DFT results

revPBE gives ScZnTlC<sub>2</sub> (P-4m2, tetragonal) (under an applied pressure of 20 GPa) (remark: doubtful) an electronic density of states near the Fermi level (within about 0.2 eV) of 0.061 states/eV per atom.

GGA-PBE predicts that cuprostibite (dicopper antimonide) has an electronic density of states near the Fermi level (within about 0.2 eV) of 0.316 states/eV per atom.

GGA-PBEsol predicts that B2 MgLi (Pm-3m, cubic) has an electronic density of states near the Fermi level (within about 0.2 eV) of 0.415 states/eV per atom and an avg. Fermi velocity v<sub>F</sub> of 9.180 10⁵ m/s.

GGA-PBE gives ordered Hf<sub>0.75</sub>Zr<sub>0.25</sub> (Pmm2, orthorhombic) (under biaxial strain of +1.2% in the (010) plane) an electronic density of states near the Fermi level (within about 0.2 eV) of 0.799 states/eV per atom and an avg. Fermi velocity v<sub>F</sub> of 3.442 10⁵ m/s.

GGA-PBE predicts that HfZr<sub>2</sub>N<sub>3</sub> (P-3m1, trigonal) has an electronic density of states near the Fermi level (within about 0.2 eV) of 0.303 states/eV per atom.

r²SCAN+rVV10 predicts that WReTe<sub>4</sub> (P-6m2, hexagonal) (under an applied pressure of 1.5 GPa) has an electronic density of states near the Fermi level (within about 0.2 eV) of 0.505 states/eV per atom.

GGA-PBEsol gives La<sub>2</sub>Ni<sub>2</sub>I (P-6m2, hexagonal) an electronic density of states near the Fermi level (within about 0.2 eV) of 0.937 states/eV per atom.

DFT-LDA gives PtAgCuAl (Pmmm) (-0.5% uniaxial strain along [010]) an electronic density of states near the Fermi level (within about 0.2 eV) of 0.374 states/eV per atom and an avg. Fermi velocity v<sub>F</sub> of 7.161 10⁵ m/s.

PW91 gives In<sub>2</sub>CO (R-3m, rhombohedral) an electronic density of states near the Fermi level (within about 0.2 eV) of 0.201 states/eV per atom and an avg. Fermi velocity v<sub>F</sub> of 4.831 10⁵ m/s.

SCAN gives AgGaSeTe (P4mm, tetragonal) (keeping the NaGaSeTe lattice) an electronic density of states near the Fermi level (within about 0.2 eV) of 0.353 states/eV per atom and an avg. Fermi velocity v<sub>F</sub> of 7.279 10⁵ m/s.

GGA-PBE gives LaRhGe<sub>3</sub> (I4mm, tetragonal) an electronic density of states near the Fermi level (within about 0.2 eV) of 0.341 states/eV per atom.

GGA-PBEsol gives Na<sub>6</sub>ZnSn<sub>2</sub> (C2/m, monoclinic) (under biaxial strain of +3.6% in the (010) plane, other dimensions fixed) an electronic density of states near the Fermi level (within about 0.2 eV) of 0.131 states/eV per atom, an E(ε) − E(0) of 8.062 meV atom⁻¹ and a half-trace of the in-plane stress tensor (compression negative) of 1.304 GPa.